r2SCAN ΔSCF on r2SCAN+rVV10 geometries run on uncovered (110) face of tungsten, C atom (in C5H5; bonded to H and 2 C, and to W of the surface; C-C 1.47 to 1.49 Å, C-surface W 2.13 Å; one of 2 alike) of the adsorbed product of the step CoCp2 → Co(C5H5)* + C5H5*, surface coverage 0.88 nm⁻² (remark: its lab check passed, but had no case like this; the product may have lower forms) finished: EB(C 1s) (EF = 0, calibrated to one experimental line) = 283.66 eV
PBEsol ΔSCF on r2SCAN+rVV10 geometries run on clean β-Ga2O3(010) surface, C atom (in C3H9Si; bonded to 3 H and Si; one of 3 alike) of reacted SiHMe3 (split into C3H9Si (on O) and H (on Ga)), surface coverage 0.73 nm⁻² (remark: its lab check passed, but had no case like this; the surface is metastable, as it has a lower form; other products may be lower) finished: EB(C 1s) (adsorbate-free surface E_vac = 0, calibrated to one experimental line) = 289.79 eV
PBEsol ΔSCF on r2SCAN+rVV10 geometries run on a-SiO2 terminated by OSi(CH3)3 (2.1 nm⁻²) and OH (2.1 nm⁻²), surface C atom (bonded to 3 H, and to C of the adsorbate; level with the adsorbate-free surface's top heavy atom) beside reacted CO (turned into C2H3O (with CH3 from the slab, on Si)), surface coverage 0.69 nm⁻² (remark: its lab check passed, but had no case like this; one small patch, and a learned potential made the glass; the surface is metastable, as it has a lower form; other products may be lower) finished: EB(C 1s) (adsorbate-free surface E_vac = 0, calibrated to one experimental line) = 289.62 eV
PBEsol ΔSCF on r2SCAN+rVV10 geometries run on β-Si3N4(0001) with 6.0 NH2 and 6.0 NH per nm², C atom (in a molecule with no bond to the surface; bonded to 3 H and C; one of 6 alike) of intact adsorbed Mo(NtBu)2(NMe2)2, coverage 0.67 per nm² (remark: its lab check passed, but had no case like this) finished: EB(C 1s) (adsorbate-free surface E_vac = 0, calibrated to one experimental line) = 289.45 eV
r2SCAN ΔSCF on r2SCAN+rVV10 geometries run on OH-terminated m-ZrO2(-111) (4.5 bridging OH nm⁻²), C atom (bonded to H and 2 C; one of 3 alike) of intact adsorbed HfCp(NMe2)3, surface coverage 0.75 nm⁻² (remark: its lab check passed, but had no case like this; partly dissociated, with a bond stretched by over 18%; at best metastable, as a reacted form is lower; a bond of the surface opens) finished: EB(C 1s) (adsorbate-free surface E_vac = 0, calibrated to one experimental line) = 288.24 eV
HSE06 ΔSCF on r2SCAN+rVV10 geometries run on bare GaN(10-10), C atom (in C2H5Al; bonded to 3 H and C) of reacted AlEt3 (split into C2H5Al (on Ga and N) and 2 × C2H5 (on Ga)), coverage 1.01 per nm² (remark: its lab check passed, but had no case like this; other products may be lower) finished: EB(C 1s) (adsorbate-free surface E_vac = 0, calibrated to one experimental line) = 290.16 eV
HSE06 ΔSCF on r2SCAN+rVV10 geometries run on Y2O3(111) (bixbyite, fluorinated, bridging F at 3.1 nm⁻²), C atom (in C5H7O2; bonded to O and 2 C; one of 2 alike) of reacted acetylacetone (enol) (split into C5H7O2 (on Y) and H (on O)), surface coverage 0.52 nm⁻² (remark: its lab check passed, but had no case like this; other products may be lower; less sure, as electrons probably drifted into a level that the hole pulls down) finished: EB(C 1s) (adsorbate-free surface E_vac = 0, calibrated to one experimental line) = 292.08 eV
PBEsol ΔSCF on r2SCAN+rVV10 geometries run on Mo(110) with one threefold-site O atom per two top-layer Mo atoms (2×1 periodicity), C atom (in C11H19O2; bonded to 4 C; one of 2 alike) of reacted 2,2,6,6-tetramethyl-3,5-heptanedione (enol) (split into C11H19O2 (on Mo) and H (on O)), surface coverage 0.55 nm⁻² (remark: its lab check passed, but had no case like this; other products may be lower) finished: EB(C 1s) (EF = 0, calibrated to one experimental line) = 285.55 eV
r2SCAN ΔSCF on r2SCAN+rVV10 geometries run on (0001)-oriented α-Al2O3 with its surface hydroxylated to 15.3 bridging OH per nm², C atom (bonded to N and 3 C) of intact adsorbed Ta(NtBu)(NMe2)3, surface coverage 0.73 nm⁻² (remark: its lab check passed, but had no case like this) finished: EB(C 1s) (adsorbate-free surface E_vac = 0, calibrated to one experimental line) = 289.94 eV
PBEsol ΔSCF on r2SCAN+rVV10 geometries run on F-terminated Si(100)-(2×1) (one F per dimer atom), C atom (in C9H17N2Zr; bonded to H, 2 C and Zr; one of 5 alike) of reacted ZrCp(NMe2)3 (split into C9H17FN2Zr (with F from the slab, on F) and C2H6N (on Si)), surface coverage 0.85 nm⁻² (remark: its lab check passed, but had no case like this; other products may be lower) finished: EB(C 1s) (adsorbate-free surface E_vac = 0, calibrated to one experimental line) = 290.22 eV
PBEsol ΔSCF on r2SCAN+rVV10 geometries run on hydroxylated monoclinic HfO2(001), with 7.6 bridging OH per nm², C atom (bonded to H and 2 C; one of 3 alike) of intact adsorbed HfCp(NMe2)3, coverage 0.95 per nm² (remark: its lab check passed, but had no case like this; partly dissociated, with a bond stretched by over 18%; at best metastable, as a reacted form is lower) finished: EB(C 1s) (adsorbate-free surface E_vac = 0, calibrated to one experimental line) = 288.49 eV
RPBE ΔSCF on r2SCAN+rVV10 geometries run on bare Co(0001), C atom (in C2H5N; bonded to 3 H and N) of the adsorbed product of the step NMe2* → MeN=CH2* + H* (earlier: NMe2 is adsorbed alone), coverage 1.19 per nm² (remark: its lab check passed, but had no case like this; the product may have lower forms) finished: EB(C 1s) (EF = 0, calibrated to one experimental line) = 285.43 eV
PBEsol ΔSCF on r2SCAN+rVV10 geometries run on uncovered (111) face of platinum, C atom (in CO; bonded to O, and to 3 Pt of the surface) of the adsorbed product of the step Ni(CO)4 → Ni(CO)3* + CO*, surface coverage 0.94 nm⁻² (remark: its lab check passed, but had no case like this; the program warned about the relaxation's electronic state; the product may have lower forms) finished: EB(C 1s) (EF = 0, calibrated to one experimental line) = 285.89 eV
r2SCAN ΔSCF on r2SCAN+rVV10 geometries run on clean (10-10) surface of AlN, C atom (bonded to 3 H and Si; one of 6 alike) of intact adsorbed SiMe3(NHSiMe3), surface coverage 0.59 nm⁻² (remark: its lab check passed, but had no case like this; at best metastable, as a reacted form is lower) finished: EB(C 1s) (adsorbate-free surface E_vac = 0, calibrated to one experimental line) = 290.14 eV
PBEsol ΔSCF on r2SCAN+rVV10 geometries run on bare Cu(100), C atom (in C2H5; bonded to 3 H and C) of the adsorbed product of the step ZnEt2 → ZnEt* + Et*, coverage 0.99 per nm² (remark: its lab check passed, but had no case like this; the product may have lower forms) finished: EB(C 1s) (EF = 0, calibrated to one experimental line) = 284.20 eV
HSE06 ΔSCF on r2SCAN+rVV10 geometries run on amorphous Ta2O5 surface at a coverage of 4.7 OH per nm², C atom (bonded to 2 O and C) of intact adsorbed acetic acid, surface coverage 0.79 nm⁻² (remark: its lab check passed, but had no case like this; one small patch, and a learned potential made the glass; the surface is metastable, as it has a lower form; at best metastable, as a reacted form is lower; less sure, as electrons probably drifted into a level that the hole pulls down) finished: EB(C 1s) (adsorbate-free surface E_vac = 0, calibrated to one experimental line) = 294.57 eV